Computed values

Compound	System	Method	Remark	Result
β-Si3N4 (0001) with surface densities of 6.0 nm⁻² for NH2 and 6.0 nm⁻² for NH	N atom (in C8H20N3W; bonded to 2 H and W) of the adsorbed product of the step N-W(NtBu)2(NMe2)* + NH3 → N-W(NtBu)2(NH2)* + HNMe2 (earlier: W(NtBu)2(NMe2)2 binds at N-H and loses NMe2 as HNMe2), coverage 0.67 per nm²	PBEsol ΔSCF on r2SCAN+rVV10 geometries	its lab check passed, but had no case like this; the product may have lower forms	N 1s core ionization energy (relative to the vacuum level of the surface with no adsorbate, calibrated using one experimental peak) 402.61 eV; binding energy offset of the nitrogen 1s photoemission peak from the substrate's own peak 2.06 eV
bare m-HfO2(-111) surface	N atom (bonded to 2 C and Sn; one of 2 alike) of intact adsorbed Sn(NMe2)4, coverage 0.76 per nm²	r2SCAN ΔSCF on r2SCAN+rVV10 geometries	its lab check passed, but had no case like this	N 1s core ionization energy (relative to the vacuum level of the surface with no adsorbate, calibrated using one experimental peak) 402.44 eV
AlN(10-10), with one NH2 on each top Al and one H on each top N	N atom (in C6H18N3Sn; bonded to 2 C and Sn; accepting an H bond from N) of the adsorbed product of the step N-H* + Sn(NMe2)4 → N-Sn(NMe2)3* + HNMe2, coverage 1.08 per nm²	HSE06 ΔSCF on r2SCAN+rVV10 geometries	its lab check passed, but had no case like this; the product may have lower forms	N 1s core ionization energy (relative to the vacuum level of the surface with no adsorbate, calibrated using one experimental peak) 401.91 eV; binding energy offset of the nitrogen 1s photoemission peak from the substrate's own peak 0.97 eV
hydroxylated monoclinic ZrO2(-111), with 4.5 bridging OH per nm²	N atom (bonded to 2 H and C, and to Zr of the surface; donating an H bond to O) of intact adsorbed BuNH2, coverage 0.75 per nm²	r2SCAN ΔSCF on r2SCAN+rVV10 geometries	its lab check passed, but had no case like this; a bond of the surface opens	N 1s core ionization energy (relative to the vacuum level of the surface with no adsorbate, calibrated using one experimental peak) 404.10 eV
bare, unpassivated (001) surface of the C54 polymorph of TiSi2	N atom (bonded to H, and to 2 Si and 2 Ti of the surface) of intact adsorbed NH, coverage 0.64 per nm²	PBEsol ΔSCF on r2SCAN+rVV10 geometries	its lab check passed, but had no case like this; the thin slab distorts; the surface is metastable, as it has a lower form	N 1s binding energy (referenced to the Fermi level, calibrated to one measured line) 398.77 eV
O(2×1)/Mo(110) with threefold-hollow adsorption at θ_O = 0.5	N atom (in C12H30HfN3; bonded to 2 C and Hf; one of 3 alike) of reacted Hf(NEt2)4 (split into C12H30HfN3 (on O) and C4H10N (on Mo)), coverage 0.55 per nm²	RPBE ΔSCF on r2SCAN+rVV10 geometries	its lab check passed, but had no case like this; other products may be lower	N 1s binding energy (referenced to the Fermi level, calibrated to one measured line) 397.49 eV
H-terminated Si(100)-(2×1) (one H per dimer atom)	N atom (bonded to 2 H, and to Si of the surface) of intact adsorbed NH2, coverage 0.85 per nm²	HSE06 ΔSCF on r2SCAN+rVV10 geometries	its lab check passed, but had no case like this; at best metastable, as a reacted form is lower; a bond of the surface opens	N 1s core ionization energy (relative to the vacuum level of the surface with no adsorbate, calibrated using one experimental peak) 403.03 eV
clean (100) facet of the cubic polymorph of TaN (distorted structure)	N atom (bonded to 2 C and Sn, and to Ta of the surface; one of 2 alike) of intact adsorbed Sn(NMe2)4, coverage 0.65 per nm²	RPBE ΔSCF on r2SCAN+rVV10 geometries	its lab check passed, but had no case like this; the thin slab distorts; the surface is metastable, as it has a lower form; the slab is probably too thin, so it may be 0.4 eV off; at best metastable, as a reacted form is lower	N 1s binding energy (referenced to the Fermi level, calibrated to one measured line) 399.47 eV; binding energy offset of the nitrogen 1s photoemission peak from the substrate's own peak 1.02 eV
(101) face of alpha-cristobalite SiO2 carrying 4.9 hydroxyls per square nanometre as single silanols	N atom (in C7H14HfN3; bonded to 2 H, N and Hf) of the adsorbed product of the step O-Hf(C5H5)(NMe2)2* + N2H4 → O-Hf(C5H5)(NMe2)(NHNH2)* + HNMe2 (earlier: HfCp(NMe2)3 binds at O-H and loses NMe2 as HNMe2), coverage 0.61 per nm²	r2SCAN ΔSCF on r2SCAN+rVV10 geometries	its lab check passed, but had no case like this; the product may have lower forms	N 1s core ionization energy (relative to the vacuum level of the surface with no adsorbate, calibrated using one experimental peak) 406.76 eV
bare (100)-oriented germanium surface with asymmetric dimers in a primitive (2×2) pattern	N atom (in C6H14N; bonded to 2 C, and to Ge of the surface) of the adsorbed product of the step SiH3(NiPr2) → SiH3* + NiPr2*, coverage 0.78 per nm²	PBEsol ΔSCF on r2SCAN+rVV10 geometries	its lab check passed, but had no case like this; the product may have lower forms	N 1s core ionization energy (relative to the vacuum level of the surface with no adsorbate, calibrated using one experimental peak) 402.44 eV
amorphous Al2O3 on an amorphous InGaZn4O7 substrate	added N atom (bonded to 2 Al at 1.84 to 2.32 Å and 3 Zn at 1.90 to 2.15 Å; 0.1 Å into the amorphous InGaZn4O7 from the interface) at an O vacancy with 2 N in place of 2 O beside it (charge 0; 0.7 Å into the amorphous Al2O3 from the interface) in a stack	HSE06 ΔSCF	atoms' shifts narrowly missed their lab check; one small model of the interface; includes a wider rearrangement of the stack; atoms move off their sites	N 1s core-electron binding energy (CEBE) relative to E_v of amorphous InGaZn4O7, after one-point calibration to experiment 394.27 eV
clean GaN(10-10) surface	surface N atom (bonded to H and 3 Ga; level with the adsorbate-free surface's top heavy atom) beside reacted hexafluoroacetylacetone (enol) (split into C5HF6O2 (on Ga and N) and H (on N)), coverage 1.01 per nm²	PBEsol ΔSCF on r2SCAN+rVV10 geometries	its lab check passed, but had no case like this; other products may be lower	N 1s core ionization energy (relative to the vacuum level of the surface with no adsorbate, calibrated using one experimental peak) 403.20 eV; binding energy offset of the nitrogen 1s photoemission peak from the substrate's own peak 1.12 eV
bare Pnma-NiSi(010) (shortest cell edge along b)	N atom (bonded to 2 C and Hf, and to Si of the surface) of intact adsorbed HfCp(NMe2)3, coverage 0.44 per nm²	r2SCAN ΔSCF on r2SCAN+rVV10 geometries	its lab check passed, but had no case like this; the thin slab distorts; the surface is metastable, as it has a lower form	N 1s binding energy (referenced to the Fermi level, calibrated to one measured line) 399.59 eV
amorphous InGaZnO4 bearing 6.9 OH groups per square nanometer	N atom (in C2H7NSi; bonded to 2 C and Si; accepting an H bond from O) of the adsorbed product of the step O-H* + O-SiH(NMe2)2* → (O)2SiH(NMe2)* + HNMe2 (earlier: SiH(NMe2)3 binds at O-H and loses NMe2 as HNMe2), coverage 0.86 per nm²	HSE06 ΔSCF on r2SCAN+rVV10 geometries	its lab check passed, but had no case like this; one small patch, and a learned potential made the glass; the surface is metastable, as it has a lower form; the product may have lower forms	N 1s core ionization energy (relative to the vacuum level of the surface with no adsorbate, calibrated using one experimental peak) 403.14 eV
clean MgO(100) surface	N atom (bonded to H, C and Si, and to Mg of the surface; one of 2 alike) of intact adsorbed SiH2(NHtBu)2, coverage 0.71 per nm²	r2SCAN ΔSCF on r2SCAN+rVV10 geometries	its lab check passed, but had no case like this	N 1s core ionization energy (relative to the vacuum level of the surface with no adsorbate, calibrated using one experimental peak) 402.63 eV
monoclinic HfO2(010) between TiN(001) electrodes with 7.5 more O per nm²	N atom (bonded to 5 Ti at 1.95 to 2.42 Å; 2.9 Å from the defect's centre; 0.3 Å into the electrode from the electrode's outer plane) at O on N's site (0.3 Å into the electrode from the electrode's outer plane) in a stack	r2SCAN ΔSCF	atoms' shifts narrowly missed their lab check; one small model of the interface	N 1s BE (vs. E_F, calibrated to one measured line) 396.13 eV; N 1s CLS vs. the average BE in the defect-free electrode interior -0.93 eV